Relaxed structures from a DFT study of In on Hf's site near the interface of amorphous HfO2 on amorphous InGa3Zn2O8

They can include metastable forms and reference structures, such as a clean host or a free molecule. Learned potentials proposed many of the starting structures, and made any amorphous part.

A periodic cell (Ga60Hf79In21O320Zn40, charge +1), relaxed in HSE06:
520
Lattice="11 11 0 -11 11 0 0 0 25.96" pbc="T T T"
O 8.142 12.532 0.092
Ga 0.906 15.955 0.099
Ga 0.839 4.863 0.182
O 0.697 1.377 0.427
O 5.857 8.751 0.437
O 4.424 11.078 0.439
O 0.651 12.334 0.363
Ga -9.242 9.393 0.538
Ga 1.705 9.341 0.594
O 4.511 5.75 0.719
O -6.705 10.976 0.67
O 4.432 16.764 0.694
O -0.724 16.92 0.714
O 0.259 19.295 0.709
O 3.311 8.449 0.842
O -0.731 5.855 0.924
O 0.305 8.182 0.945
O -7.645 8.453 0.892
Zn 4.813 12.948 0.917
Zn -6.23 12.869 1.035
In -1.211 2.479 1.14
In -1.227 13.433 1.141
O -3.282 9.963 1.261
O 7.993 9.795 1.367
O 1.816 5.551 1.65
O 1.733 16.572 1.643
O -3.852 5.869 1.668
Zn -3.981 7.966 1.748
Zn 7.479 11.71 1.718
Zn -3.686 11.836 1.686
Zn 7.248 7.863 1.776
Ga 4.718 9.698 1.823
In -1.248 9.758 1.88
O -3.809 16.827 1.858
In -1.023 20.745 1.943
O -9.898 10.4 1.98
O 1.049 10.391 1.979
Zn 5.592 15.693 2.029
Ga -6.523 9.765 2.1
Ga 1.435 12.28 2.115
O 3.156 13.045 2.101
Zn -5.278 15.526 2.135
Ga -9.585 12.316 2.182
O -7.836 13.027 2.221
O -4.775 13.575 2.167
O 6.006 13.777 2.201
Ga 0.247 17.834 2.173
Ga 0.514 6.797 2.284
O 0.593 3.066 2.411
O -2.08 7.746 2.372
O 0.587 13.96 2.403
In 3.3 17.814 2.447
O -2.103 3.777 2.544
Ga -2.137 5.67 2.531
In 3.486 6.753 2.483
O -1.645 11.833 2.468
O 9.433 11.845 2.479
O -2.15 14.654 2.596
Zn 2.615 14.86 2.645
O -1.726 18.646 2.55
Zn 2.603 3.85 2.71
O -5.854 8.053 2.832
O 5.965 11.032 2.825
Ga -2.171 16.508 2.772
O 5.2 7.995 2.895
O -5.237 11.024 2.985
O 1.769 7.888 3.098
O 1.525 18.88 3.056
O 3.524 10.212 3.216
O 4.139 16.001 3.345
O 4.217 4.876 3.372
O -0.416 5.831 3.549
O -7.657 10.122 3.515
Zn 7.42 14.027 3.489
O -0.398 16.632 3.467
Zn 4.164 12.051 3.555
Ga 1.764 9.703 3.67
Zn -6.962 11.979 3.736
Zn -3.458 13.747 3.691
Ga -9.497 9.655 3.778
Ga 0.139 4.104 3.906
Ga 0.207 14.983 3.906
O -0.896 9.639 4.021
O 1.231 11.694 4.08
O -9.818 11.774 4.11
O -0.673 20.68 4.077
O -2.84 6.027 4.314
Ga 6.78 10.614 4.413
In -2.052 7.952 4.528
Ga -4.279 10.626 4.477
In -0.899 11.739 4.499
In 10.093 11.834 4.538
O -2.732 17.018 4.499
O 1.877 4.266 4.574
O 7.112 8.845 4.647
O 1.925 15.182 4.576
In -1.921 18.976 4.609
Ga -5.648 7.85 4.69
Ga 5.455 7.846 4.706
O -4.003 8.852 4.701
O 3.424 6.838 4.894
O -2.998 11.96 4.927
O 3.375 17.929 4.87
O -0.755 2.982 5.049
O 8.052 11.877 4.972
O -0.726 13.89 5.047
O 6.626 14.542 5.112
O -4.417 14.554 5.113
Ga 3.442 16.074 5.147
Ga 3.448 5.012 5.179
O 3.76 12.9 5.193
O -7.318 12.946 5.299
O 1.667 9.291 5.507
Ga -3.812 5.184 5.572
Ga -3.819 16.158 5.643
O 1.606 20.303 5.623
O -5.181 6.396 5.688
O 5.87 6.414 5.736
O 5.857 11.175 5.904
O -5.14 11.223 5.988
In 1.958 12.301 5.969
Ga 2.747 7.981 6.121
In -9.097 12.26 6.057
Zn 5.067 13.894 6.138
Zn -5.938 13.875 6.198
Ga 2.735 19.024 6.18
O 4.558 8.666 6.31
O -6.455 8.671 6.358
O -1.279 7.895 6.455
O -0.189 11.306 6.541
O -1.247 18.905 6.54
O -0.178 0.358 6.612
Zn 0.021 9.319 6.573
Ga 7.4 12.038 6.737
Zn 0.017 20.355 6.736
Ga -0.548 3.41 6.816
Ga -3.551 12.087 6.766
Ga -0.553 14.355 6.811
O 4.05 15.503 6.814
O 4.072 4.501 6.854
Ga -6.269 10.361 7.12
Ga 4.722 10.36 7.066
O 1.075 2.688 7.324
O -3.074 5.19 7.283
O -0.466 5.16 7.281
O 3.022 11.014 7.349
O 1.074 13.627 7.302
O -0.476 16.105 7.302
Zn -5.349 7.219 7.395
Zn 5.636 7.244 7.421
O -7.973 11.002 7.414
O -3.082 16.172 7.351
O -1.893 2.354 7.604
Ga -1.87 6.6 7.615
O -4.676 13.298 7.589
O -1.913 13.289 7.577
O 6.313 13.28 7.554
O 2.029 7.424 7.708
Ga -1.88 17.583 7.651
O 2.025 18.397 7.739
O -2.702 10.731 7.769
O 8.299 10.764 7.799
O -3.613 7.634 8.216
O 7.387 7.641 8.23
Ga -1.078 11.581 8.184
Ga 9.883 11.684 8.218
Zn 0.924 5.882 8.281
Zn 0.911 16.86 8.293
O 0.393 9.802 8.631
O -5.231 10.379 8.618
O 5.767 10.384 8.561
In -3.32 3.584 8.67
In -3.307 14.57 8.703
O 0.422 20.786 8.694
Ga 4.213 4.65 8.784
Ga -3.559 9.396 8.842
Ga 7.438 9.41 8.845
Ga 4.211 15.654 8.752
O -6.464 6.633 8.875
O 4.54 6.642 8.892
Ga -8.796 10.328 8.926
Ga 2.187 10.338 8.853
Zn 1.772 2.644 9.04
Zn 1.78 13.639 9.017
O 3.774 13.866 9.149
O -0.802 6.881 9.217
Zn -5.538 12.519 9.192
Zn 5.47 12.517 9.173
O -7.231 13.861 9.174
O -0.804 17.864 9.233
Ga 2.848 7.383 9.44
O 3.446 9.174 9.533
Ga 2.843 18.367 9.465
O 2.368 5.454 9.6
O -7.546 9.153 9.592
O -4.992 15.613 9.593
O 6.013 15.618 9.55
O 2.363 16.448 9.613
Ga -0.273 8.674 9.983
O -9.056 11.768 9.992
O 1.957 11.759 9.954
O -1.098 11.968 10.012
Ga -0.284 19.67 10.02
O -2.05 9.302 10.107
O 8.942 9.305 10.117
O 9.894 11.988 10.055
O -3.83 13.035 10.107
O 7.169 13.048 10.104
In -4.679 6.626 10.169
In 6.325 6.631 10.18
O -2.13 4.144 10.449
O -4.571 8.813 10.476
O 6.416 8.842 10.471
O -2.136 15.138 10.466
O 1.342 7.825 10.594
Ga 4.838 9.871 10.645
O 1.327 18.819 10.618
Ga -1.445 5.851 10.682
Ga -6.129 9.871 10.665
Ga -1.455 16.85 10.697
O 1.121 3.141 10.776
O -6.177 11.69 10.784
O 4.827 11.686 10.763
O 1.123 14.129 10.755
Ga -2.678 11.925 11.005
Ga 8.302 11.944 11.036
Zn -10.529 11.421 11.148
Zn 0.481 11.431 11.108
O -2.86 6.839 11.161
In -7.69 12.983 11.217
In 3.313 12.979 11.196
O -2.862 17.849 11.171
Ga 1.843 4.799 11.398
Ga 1.843 15.782 11.407
Zn -3.768 14.464 11.562
Zn 7.257 14.483 11.564
O 3.525 4.004 11.719
O -0.021 5.319 11.7
Ga -3.039 8.792 11.659
Ga 7.945 8.815 11.665
O 3.534 14.992 11.709
O -0.038 16.294 11.707
O -5.918 6.65 11.849
O 0.091 9.59 11.846
O 5.082 6.653 11.851
O 0.063 20.586 11.878
In -0.709 3.139 12.049
In -0.723 14.141 12.041
O -3.284 10.674 12.196
O 7.732 10.684 12.239
O 4.465 9.335 12.344
O -6.465 9.358 12.379
Ga 4.727 5.047 12.53
Ga 1.136 8.03 12.482
O -2.634 13.093 12.5
O 8.362 13.106 12.527
Ga 4.737 16.035 12.518
Ga 1.12 19.029 12.497
O -0.011 1.282 12.832
O 2.113 6.313 12.828
O -0.017 12.277 12.793
O 2.102 17.305 12.815
O -8.187 11.934 12.93
O 2.817 11.949 12.925
O -4.759 15.126 12.985
O 6.255 15.135 12.986
Zn 5.668 8.053 13.148
Zn -5.291 8.036 13.152
O 7.569 8.241 13.341
O 1.269 14.698 13.329
O 1.268 3.7 13.364
O -0.395 7.395 13.407
O -3.392 8.24 13.351
O -0.417 18.372 13.407
Zn -0.608 10.416 13.452
Zn 10.377 10.426 13.498
Zn -7.543 10.21 13.607
Zn 3.448 10.213 13.603
O -1.29 4.2 13.826
Hf 0.265 5.509 13.878
O -1.29 15.176 13.858
Hf 0.257 16.494 13.874
O 2.111 19.616 14.036
Hf 1.568 1.916 14.119
O 2.095 8.61 14.056
Hf -3.57 11.8 14.064
Hf 7.451 11.812 14.122
Hf 1.537 12.913 14.092
O 4.325 5.241 14.384
O 4.312 16.229 14.367
Zn -2.052 7.477 14.503
Zn -2.095 18.439 14.46
Hf 3.175 6.91 14.699
O -2.056 10.69 14.715
O -5.251 13.023 14.707
O 5.748 13.046 14.72
Hf 3.196 17.922 14.666
O 8.94 10.683 14.799
O -6.053 7.92 14.94
O 4.912 7.937 14.938
Hf -5.227 15.011 15.034
Hf 5.768 15.034 15.046
O -10.455 10.793 15.079
O 0.549 10.841 15.062
O -4.853 10.609 15.243
O 6.107 10.624 15.238
O -2.545 13.129 15.342
O 1.689 16.666 15.346
O 1.673 5.665 15.379
O 8.508 13.136 15.393
O -7.683 10.576 15.518
O 3.31 10.562 15.506
O -7.932 13.435 15.477
O 2.987 13.408 15.499
O -3.648 5.066 15.636
O -0.896 5.946 15.631
O -3.631 16.025 15.632
O -0.892 16.917 15.638
O 0.337 13.259 15.728
O 0.445 2.171 15.802
Hf -1.838 4.097 15.827
Hf -1.816 15.049 15.862
O -2.988 7.915 16.126
Hf -9.385 9.473 16.15
Hf 1.579 9.458 16.129
Hf -1.068 11.861 16.097
Hf -6.368 11.972 16.1
Hf 4.576 11.998 16.077
O -3.048 18.901 16.08
Hf 9.97 11.856 16.186
Hf -4.79 8.845 16.365
Hf 6.148 8.86 16.374
O 2.711 7.679 16.591
O 2.754 18.683 16.553
O 0.005 8.128 16.715
O 0.027 19.114 16.656
O 5.418 14.944 17.036
O -5.549 14.989 17.047
Hf 0.721 17.213 17.035
Hf 1.879 3.026 17.13
O -0.033 4.092 17.075
Hf 0.68 6.204 17.091
Hf 1.798 13.968 17.147
O -0.034 15.122 17.127
O -5.455 7.151 17.517
O 5.492 7.179 17.531
O -0.932 10.415 17.513
O 10.146 10.368 17.546
O -5 12.213 17.591
O 5.897 12.192 17.587
Hf -1.857 19.553 17.597
O -2.534 4.201 17.745
Hf -1.856 8.489 17.746
Hf -4.114 5.554 17.818
O -6.036 9.688 17.84
O 7.481 9.72 17.797
O -7.432 12.891 17.846
O -2.535 15.353 17.815
Hf -4.182 16.617 17.776
O -3.512 9.662 17.891
O 4.921 9.674 17.901
O -8.877 10.104 17.923
O 2.132 10.103 17.87
O -1.476 12.92 17.859
O 3.458 12.869 17.884
O -1.44 1.714 18.008
O 2.189 4.858 18.007
O 2.209 15.798 17.972
Hf -7.203 8.01 18.36
Hf 3.66 8.059 18.425
O 1.177 1.866 18.579
O 1.007 12.74 18.553
O -2.719 17.945 18.615
O -2.745 6.807 18.664
Hf -5.68 13.827 18.793
Hf 5.249 13.817 18.793
Hf -0.902 3.543 18.923
O -0.24 5.737 18.916
O -0.212 16.809 18.878
O 1.732 18.452 18.86
O 1.643 7.502 18.98
Hf -0.956 14.739 18.967
Hf 6.306 10.883 19.145
Hf -4.572 10.918 19.176
Hf -0.931 11.506 19.214
Hf 2.63 11.491 19.308
Hf -8.309 11.565 19.279
Hf 9.979 11.206 19.428
O -4.883 15.769 19.435
O -0.879 8.386 19.549
O 6.126 15.697 19.456
O -0.814 19.616 19.509
O 3.876 17.39 19.613
O 3.831 6.435 19.656
O -4.042 13.123 19.796
O 6.867 13.075 19.787
Hf 1.752 5.611 19.919
O -6.336 11.924 19.94
Hf 1.814 16.58 19.86
O -7.661 9.334 20.02
O 4.584 11.915 19.973
O 3.18 9.414 20.073
O 8.153 10.744 20.094
O -2.617 10.817 20.084
O -10.166 10.751 20.225
O 0.722 10.796 20.176
Hf -1.496 17.739 20.245
O 0.735 3.882 20.331
O -2.088 4.451 20.308
O 0.756 14.886 20.292
Hf 1.219 19.752 20.325
Hf -1.544 6.46 20.438
O -6.773 14.418 20.435
O 4.167 14.434 20.42
O -1.055 1.956 20.473
Hf 0.918 8.77 20.503
O -1.198 13.165 20.473
O -2 15.728 20.544
O 5.981 9.637 20.83
O -4.839 9.735 20.869
Hf 4.711 5.295 21.149
O -8.568 12.583 21.135
O 2.336 12.598 21.127
Hf 7.525 14.278 21.245
Hf 4.741 16.313 21.167
O 0.43 17.886 21.171
O 0.399 6.769 21.274
O -2.942 7.671 21.308
Hf -3.364 14.276 21.284
O -2.88 18.67 21.406
Hf 0.617 2.246 21.526
Hf 0.543 13.279 21.534
O 2.657 5.589 21.737
O 2.661 16.589 21.675
Hf 4.274 9.04 21.837
Hf -2.886 9.622 21.762
Hf 7.875 9.656 21.846
Hf -6.575 9.056 21.856
O -0.725 9.429 21.931
O -4.374 4.936 21.988
O -5.725 7.181 21.985
O 5.207 7.159 21.995
O 9.772 10.009 22.027
Hf -6.748 13.017 22.026
Hf 4.189 13.015 21.994
O -4.337 15.935 21.975
O 2.23 8.439 22.142
O 2.329 19.476 22.067
O -1.871 5.753 22.521
O 4.207 10.947 22.526
O -6.688 10.985 22.521
O -4.725 13.201 22.514
O 6.177 13.208 22.51
O -2.296 2.785 22.855
O -6.718 15.008 22.924
O 4.194 14.979 22.872
Hf -3.965 17.697 22.913
Hf -3.782 6.707 22.951
O -2.309 13.902 22.975
Hf 1.672 17.767 23.014
O 0.554 3.503 23.092
Hf 1.608 6.752 23.07
O 0.482 14.465 23.109
O 0.411 11.941 23.233
O 0.464 1.051 23.254
O -3.906 8.767 23.402
O -2.334 10.747 23.438
O 7.041 8.664 23.509
O -2.058 17.168 23.629
Hf -0.352 10.142 23.73
O 7.53 11.144 23.684
In 0.06 21.131 23.651
Hf -1.256 4.318 23.753
O 0.388 19.142 23.808
O 0.359 8.202 24.006
O -6.743 8.938 23.998
O 4.219 8.891 23.996
O -7.774 12.732 24.026
O 3.128 12.694 23.991
Hf -1.286 15.329 23.971
O 3.124 17.37 24.343
O 3.105 6.366 24.411
Hf 7.2 13.264 24.378
O 0.381 16.769 24.396
O 0.287 5.795 24.498
O -5.219 5.988 24.468
Hf 3.727 10.797 24.52
O 6.332 11.156 24.546
Hf -3.899 13.283 24.469
O 5.876 6.089 24.553
Hf -7.006 10.877 24.56
Hf 1.311 2.188 24.697
O -4.885 11.368 24.717
Hf 1.267 13.206 24.668
Hf 4.136 4.498 24.826
O -2.627 6.828 24.763
Hf 4.163 15.497 24.754
O -2.931 4.043 24.896
O -9.012 10.338 24.956
O 1.828 10.266 24.965
O -1.425 20.527 25.037
Hf -3.499 9.931 25.094
O -2.957 15.033 25.139
Hf -0.938 18.384 25.163
Hf 7.591 9.552 25.292
O 5.453 14.003 25.305
Hf -0.845 7.361 25.385
Hf -6.412 7.466 25.362
Hf 4.553 7.479 25.398
O -1.42 9.434 25.439
O -5.579 14.038 25.449
O 2.342 14.844 25.441
O -0.319 3.49 25.5
O 2.339 3.858 25.481
O -0.304 14.509 25.553
O -2.897 18.536 25.745
Zn -3.748 5.525 25.772
O -2.751 12.385 25.888
Zn -3.634 16.65 25.883
O -4.789 8.45 25.954
